HSE06 at r²SCAN's lattice predicts that Si incorporated on the Ga sublattice paired with Sc incorporated on the Ga sublattice in wurtzite GaN (charge +1, C1 symmetry, local vibrational mode: the highest of 7, mainly a stretch of N-Si) has a harm. freq. of 817 cm⁻¹.

r²SCAN+rVV10 predicts that the band of the symmetric C-H stretch of CH2 bonded to C and Si (one mode per cell) at the reacting site after the step O-H* + Si(nPr)Cl3 → O-Si(nPr)Cl2* + HCl on hydroxylated α-Al2O3(0001), with 15.3 bridging OH per nm² (1.4 nm² cell) (remark: such values missed their lab check in r2SCAN+rVV10; the product may have lower forms) has a harm. freq. of 3012 cm⁻¹, a band position with Morse anharmonic correction of 2883 cm⁻¹ and a harmonic wavenumber after deuteration (H → D) of 2191 cm⁻¹.